Compound & Symmetry & System & Theory & Calculated smallest direct gap [eV] & experiment \\
\hline
diantimony triselenide (Sb$_2$Se$_3$) & Pnma, No. 62 & sheet, 2-layer slab & HSE06+D3(BJ) & 1.355 & bulk Sb2Se3 (orthorhombic, Pnma): smallest direct gap = 1.17 eV (298 K) \\
plumbous bromide (PbBr$_2$) & P-3m1, No. 164 & - & PBE0@PBE & 4.068 & PbBr2 (Pnma): band gap = 4.23 eV (from exciton spectrum) \\